Calculated properties

Crystal; Space group; Case; Theory; Remark; Magnetization M [μB/atom]; experimental value
Ba2Co2OS2F2; I4/mmm, No. 139; -; PBEsol; -; 0.63; -
intermetallic FePd3; P4/mmm, No. 123; -; vdW-DF2; not the ground state; 0.97; FePd3 (Cu3Au type, Pm-3m): saturation moment per atom = 1.09 μB (0 K, ordered state)
strontium titanium manganese oxide (Sr2TiMnO6); P4/mmm, No. 123; -; HSE03; not the ground state; 0.30; -
vanadium tungsten niobium sulfide (VW2NbS8); Pmm2, No. 25; +1.5% biaxial strain in the (010) plane; PBE+D3(BJ); -; 0.02; -
lithium cadmium manganese fluoride (LiCdMnF6); C2/c, No. 15; -; r²SCAN; -; 0.45; -
magnesium copper oxide (MgCu3O4); P-43m, No. 215; at 12 GPa; vdW-DF-cx; -; 0.00; -
intermetallic MnFe3; R-3m, No. 166; -; r²SCAN; -; 1.98; -
VNbO4; Cmmm; -; r²SCAN; -; 0.32; -
BaSr3Ni4F16; Cm; -; r²SCAN; -; 0.00; -
NaLiMnO3; Fdd2; -; PBE+U; -; 0.50; -
manganese iron germanide (MnFeGe4); I422, No. 97; +1% biaxial strain in the (100) plane; PBE; -; 0.47; -
lithium manganese selenide (LiMn2Se4); Fd-3m, No. 227; -; HSE06; -; 1.00; -